First-principles data

Cs2TiF6 in #164 by GW (G0W0@PBE) -> computed smallest direct gap 8.834 eV
ordered NaTa0.5Nb0.5O3 in #148 by HSE06@PBE -> computed smallest direct gap 4.110 eV